[TASK] an O vacancy near the interface of Al2O3 on Ga-terminated GaAs(001), 0.1 Å into the amorphous Al2O3 from interface 2, the lower cation-terminated (001) face of GaAs against Al2O3, at a site bonded to 1 Al + 2 Ga (remark: one site in one model; shallow levels aren't counted; a lower structure may be missing): stable charge with the Fermi level at the VBM of GaAs = 2 e, stable charge with the Fermi level at the CBM of GaAs = -1 e
[DFT-r2SCAN] interstitial H near the HfO2/GaAs(110) interface, 0.0 Å into the GaAs from interface 2, the lower (110) face of GaAs against HfO2, bonded to 1 H at charge +1, bonded to 1 Hf at charge -1 (remark: one site in one model; shallow levels aren't counted; the defect moves or rebonds away from this site): stable charge with the Fermi level at the VBM of GaAs = 1 e, stable charge with the Fermi level at the CBM of GaAs = -1 e